Computed values

1. bismuth arsenide BiAs2 in C2/m: HSE06 computed energy gap including spin-orbit interaction 0.00 eV
2. yttrium scandium ruthenium silicide YScRuSi2 in I-4m2: r2SCAN mean interband ε″ (800–2500 nm) 19
3. La2OS2 in P2_1/c: r2SCAN bulk modulus B0 81 GPa
4. Mg-Pd-In compound MgPdIn3 in P2_1/c: r2SCAN density of states at the Fermi level 0.39 per eV per atom
5. Na2Mg3H8 in C2/m: r²SCAN shifted to the HSE06 gap absorption threshold for vertical transitions at α = 1 μm⁻¹ 5.16 eV, computed optical absorption onset relative to Eg 0.36 eV, absorption threshold for vertical transitions at α = 10 μm⁻¹ 5.62 eV, 589 nm absorption coefficient due to k-conserving transitions 0.00 per μm, ideal solar conversion efficiency of a 0.5 micron thick PV cell without phonon-assisted absorption 0.0 %
6. C7H14ClN10O6Sm in P-1: r²SCAN+rVV10 shifted to the HSE06 gap (remark: 4f levels left out) absorption threshold for vertical transitions at α = 1 μm⁻¹ 5.36 eV, computed optical absorption onset relative to Eg 0.02 eV, absorption threshold for vertical transitions at α = 10 μm⁻¹ 5.45 eV, 589 nm absorption coefficient due to k-conserving transitions 0.00 per μm, ideal solar conversion efficiency of a 0.5 micron thick PV cell without phonon-assisted absorption 0.0 %
7. Mg-V-Pt compound MgVPt2 in P4/mmm: r2SCAN unscreened intraband plasma energy 3.65 eV, energy of the lowest-lying plasmon 10.80 eV, plasmonic quality factor −ε1/ε2 at 633 nm 0.16, fraction of incident sunlight absorbed by an opaque specimen 37 %, T_lum (film thickness 10 nm) 20 %, mean interband ε″ (800–2500 nm) 54
8. In2Ti3S8 in C2/m: r2SCAN number of electrons in occupied 5s states per In atom 1.0, occupied In 5s band center relative to the Fermi level -7.44 eV, number of electrons in occupied 5p states per In atom 1.5, number of electrons in occupied 3d states per Ti atom 2.6, occupied Ti 3d band center relative to the Fermi level -3.14 eV, number of electrons in occupied 3p states per S atom 4.7
9. In-Sn compound In5Sn7 in Pmm2: r2SCAN computed VBM–CBM gap 0.0 eV
10. magnesium cadmium oxide MgCd2O3 in Cmc2_1: r²SCAN shifted to the HSE06 gap refractive index at 589 nm for light polarized along a 2.14, index of refraction for b-polarized light (589 nm) 2.14, refractive index at 589 nm for light polarized along c 2.12
11. cesium rubidium cobalt chloride CsRbCo2Cl8 in P-1: r²SCAN+U+rVV10 volume 31 A^3/atom
12. Ti-Ni-Al compound Ti4Ni15Al in P4/mmm: r2SCAN total magnetic moment per atom 0.0 μ_B/atom